free-standing (110)-oriented film of polar orthorhombic HfO2 (Pmn21, 3 cation layers thick), hkl relative to a 3.4 Å × 5.1 Å × 3.8 Å cell, unpassivated; r²SCAN+rVV10 (remark: the same calculation in HSE06 missed its lab check; the k-mesh can miss a band edge); IE from the bulk valence band edge (two-face mean) 7.15 eV
vacuum-separated Hf0.5Zr0.5O2 (001) slab containing 6 cation planes and constructed from the tetragonal structure (space group P42/nmc), 2 NH-for-O substitution(s) per 26 Å² surface cell on each side, layer-by-layer Hf/Zr ordering, indices of the 3.6 × 3.6 × 5.2 Å bulk cell; r²SCAN+rVV10 (remark: the same calculation in HSE06 missed its lab check; it may have no barrier to the lower form; sensitive to the arrangement of H; only metastable; the k-mesh can miss a band edge); IE from the bulk valence band edge (two-face mean) 6.40 eV